r2SCAN+rVV10 predicts that C16H36I8N4O4Pb3 [No. 2] has a minimum N–H interatomic distance of 1.07 Å, a minimum H–C interatomic distance of 1.09 Å, a minimum C–O interatomic distance of 1.25 Å, a minimum N–C interatomic distance of 1.32 Å, a minimum Pb–O interatomic distance of 2.72 Å and a minimum H–I interatomic distance of 2.90 Å.